First-principles data

compound  symmetry  functional  remark  result
PdSnP  P21/c  DFT (r2SCAN)  -  unscreened plasma energy of the conduction electrons 2.11 eV; minimum unscreened plasma energy over polarizations 1.49 eV; ħω of the lowest plasmon 17.26 eV; solar absorptance of an opaque sample 46 %; VLT (10 nm film) 16 %; hyperbolic spectral bandwidth Δ(ħω) 0.00 eV
Ru5Sc6Si  #65  DFT (r2SCAN)  metallic, and in good metals electrons carry most of the heat  electronic thermal conductivity κ_e at room temperature estimated using the Wiedemann-Franz law 58 W/mK; B/G ratio 2.33; speed of longitudinal sound waves 5.79 km/s; S-wave velocity V_S 3.03 km/s; average speed of sound 3.39 km/s; Debye temperature θ_D 396 K; minimal lattice thermal conductivity (k_min) 1.0 W/mK
Sr2MgIr  R3m  r²SCAN+rVV10  -  density of states at the Fermi level 0.65 per eV per atom
Al2Ca2Ga2Sr  #166  DFT (r2SCAN)  -  imaginary part of the interband dielectric function at 0.5 eV 9.7; imaginary part of the interband dielectric function at 0.75 eV 8.1; imaginary part of the interband dielectric function at 1 eV 9.2; imaginary part of the interband dielectric function at 1.25 eV 8.8; imaginary part of the interband dielectric function at 1.5 eV 9.9; imaginary part of the interband dielectric function at 2 eV 39
LiCuI2  I-42d  r²SCAN+rVV10  -  effective hole mass parallel to the ab plane 1.7 m_0; hole effective mass along the c axis 1.4 m_0
As2Pd7Sb2Sn  #139  DFT (r2SCAN)  -  lightness (L*) 86; CIELAB a* 0.00; CIELAB b* (+ yellow, − blue) 3; C* 3
AlCuSc2  #123  DFT (r2SCAN)  -  Re(ε) at 633 nm -1.0; dielectric loss factor ε″ at 633 nm wavelength 21
BLiO6Si2  #72  hybrid DFT (HSE06)  -  calculated E_gap 7.23 eV
BaCu2EuSb2  #164  r²SCAN+rVV10  -  mean Bader charge on barium atoms 1.28 e; mean Bader charge on europium atoms 1.35 e; mean Bader charge on copper atoms -0.25 e; mean Bader charge on antimony atoms -1.06 e
Ba2PdAg2  C2/m  DFT (r2SCAN)  -  elastic tensor component C11 49.7 GPa; elastic tensor component C12 25.8 GPa; elastic tensor component C13 23.6 GPa; elastic tensor component C22 50.6 GPa; elastic tensor component C23 27.3 GPa; elastic tensor component C33 49.1 GPa
Ag4In8La  #139  DFT (r2SCAN)  -  bare plasma frequency ω_pl 4.75 eV; root-mean-square Fermi velocity 7.39 ×10⁵ m/s; bulk resistivity × electron mean free path 17.2 ×10⁻¹⁶ Ω m²; minimum plasma frequency 4.49 eV; largest principal plasma frequency 5.25 eV; ρλ along the most favorable axis 14.3 ×10⁻¹⁶ Ω m²
CuNi2S4  #65  DFT (r2SCAN)  -  occupation n_3d per Cu atom 9.6; occupied Cu 3d band center relative to the Fermi level -2.78 eV; occupation n_3d per Ni atom 8.5; occupied Ni 3d band center relative to the Fermi level -2.97 eV; occupation n_3p per S atom 4.6; occupied S 3p band center relative to the Fermi level -4.11 eV